In3AlN4 (P3m1, #156) by LDA (remark: doubtful: it includes the strain energy of another functional's geometry) => formation energy -0.5 eV/atom
HgZn4S5 (I-4m2) by LDA => calculated smallest direct gap 1.191 eV
Ti2Ru2AsP (P-6, #174) by MACE-MPA-0 (machine-learned potential) => formation energy -0.9 eV/atom
Mo6SbSe8 (R-3, #148) by PET-OMAD-S (machine-learned potential) => volume 20 Å³/atom
cubic BaZrO3, pressurized to 5 GPa by PBEsol => calculated band gap 3.2 eV; vs measured: BaZrO3 (cubic perovskite, Pm-3m) at ambient pressure: band gap 5.3 eV
BiTaSe4, sheet, +0.5% uniaxial strain in its plane, at right angles to a shortest lattice vector by PBEsol => density of states within about 0.2 eV of the Fermi level 0.289 states/eV per atom, energy relative to the unstrained cell 0.103 meV/atom, uniaxial stress, positive in tension 0.291 N/m
CaB3C3 (R3m, #160) by r2SCAN (remark: doubtful: it includes the strain energy of another functional's geometry) => formation energy -0.1 eV/atom
Ni9Sn2Sb (I4/mmm, #139), uniaxial strain ∥ [100]: -1.5% by PBE => lattice constant c 21.87 Å, density 9.465 g/cm³, mean distance to the nearest neighbour 2.603 Å, shortest distance from Sn to its first shell of neighbours 2.617 Å, longest distance from Sn to its first shell of neighbours 2.668 Å, mean transverse strain 0.585 %
Al4ZrC4 (P-3m1, #164) by PBEsol => density of states within about 0.4 eV of the Fermi level 0.118 states/eV per atom
Na5CoSO2 (P4/mmm) by PBE => lowest optical phonon at the zone centre (negative if imaginary) 77.95 cm⁻¹
CsCeO2 (P4/mmm, #123) by LDA => formation energy -2.6 eV/atom
α-quartz-type FePO4 (P3121), -1.5% biaxial strain in the (11-20) plane, other dimensions held by PBE0 (remark: not the ground state) => calculated band gap 4.8 eV